Calculated properties

film of MgPd(110) (Pm-3m) on Bi2SiO5(110) (Cmc21)
functional: r2SCAN+rVV10 with HSE06 band edges
remark: this method failed a lab check: a barrier's change between two metals on one substrate
hole barrier height: 3.54 eV

bilayer with PtSTe on top of PtTeSe
functional: r2SCAN+rVV10
interlayer binding energy: 15.22 meV/Å²
interlayer separation: 3.576 Å
interfacial dipole: -0.321 eV

film of Au3Zn on GaN(10-10)
functional: r2SCAN with HSE06 band edges
remark: this method failed its lab check
electron barrier height: 1.27 eV
hole barrier height: 1.88 eV

P4/mmm CoPt(100) on Fddd Sc2S3(001)
functional: r2SCAN+rVV10
remark: this method failed a lab check: work of separation
work of separation: 1.64 J/m2

largely disordered Mo3Y in contact with a-Al2O3, interfacial oxygen 4.5 nm⁻²
functional: DFT-r2SCAN
remark: a learned potential made the glass
Φ_m,vac (separated metal slab): 3.328 eV

GaP/Al0.75Ga0.25P heterojunction, pseudomorphic on GaP(001)
functional: HSE06 with spin–orbit coupling
conduction band discontinuity ΔE_c (positive if higher in the second layer): -0.453 eV
valence band discontinuity ΔE_v (positive if higher in the first layer): 0.441 eV
calculated E_g(first layer): 2.218 eV
calculated E_g(second layer): 2.206 eV

Re(0001) deposited on WSi2(101)
functional: r2SCAN+rVV10
remark: this method failed its lab check
work of separation: 4.39 J/m2
effective work of adhesion min(W_sep, 2γ_metal): 4.39 J/m2
Young–Dupré contact angle: 68 °

4H-SiC with an a-Ta0.9Zr0.1O2.45 overlayer
functional: r2SCAN with hybrid band edges
remark: a learned potential made the glass; this method failed a lab check: barrier for electrons
CBO (insulator minus the semiconductor): 0.19 eV

PtGe2(010) (Pnnm) with an AuSn(10-10) (P63/mmc) overlayer
functional: r2SCAN+rVV10
work of separation: 1.77 J/m2
shortest nearest-neighbor distance across the interface: 2.56 Å
contact potential difference: -0.25 eV

GaN with an a-Si0.8Ta0.2O1.28N0.55 overlayer
functional: r2SCAN with hybrid band edges
remark: a learned potential made the glass
VBO (barrier for holes from the semiconductor into the insulator): 0.862 eV

P-6m2 NbN(10-10) on R3c LiTaO3(11-20)
functional: r2SCAN+rVV10
shortest nearest-neighbor distance across the interface: 2.02 Å
interfacial dipole: 0.21 eV

BaI2(001) (Pnma) with a WN(0001) (P-6m2) overlayer
functional: r2SCAN+rVV10
remark: this method failed a lab check: work of separation
work of separation: 0.89 J/m2

W3Os in contact with a-SiO2
functional: DFT-r2SCAN
remark: a learned potential made the glass
effective workfunction Φ_eff: 4.253 eV
Φ_m,vac (separated metal slab): 4.359 eV

MoO3(100) (Pnma) with a SrS(100) (Fm-3m) overlayer
functional: r2SCAN+rVV10
work of separation: 0.39 J/m2
shortest nearest-neighbor distance across the interface: 2.60 Å
interfacial dipole: -1.75 eV

BaPdS2(110) (Cmcm) on CdSe(110) (F-43m)
functional: r2SCAN+rVV10 with HSE06 band edges
valence band discontinuity ΔE_v (positive if higher in the film): 0.16 eV
conduction band discontinuity ΔE_c (positive if higher in the film): -0.02 eV

Ni(001) on MgO(001) (rock salt structure)
functional: r2SCAN+rVV10
remark: this method failed a lab check: a work of adhesion's change between two substrates
work of separation: 1.06 J/m2
effective work of adhesion min(W_sep, 2γ_metal): 1.06 J/m2
Young–Dupré contact angle: 130 °
expt.: Ni on MgO: work of adhesion = 0.788 J/m² (liquid metal, sessile drop)